Calculated properties

Task: estimate the r2SCAN+rVV10 result for the reaction Ge-Se + HBr → Ge-Br + H-Se of one molecule with one Ge-Se bond in GeSe2 (amorphous) (state: before adding the molecule, site: one bond picked for low E_TS, r = 2.39 Å, attacked Ge coordination: 4 Se, leaving Se coordination: 2 Ge at 103° to the bond) (remark: a learned potential made the glass).
Answer: Bader charge of the attacked Ge 0.95 e and Bader charge of the leaving Se -0.50 e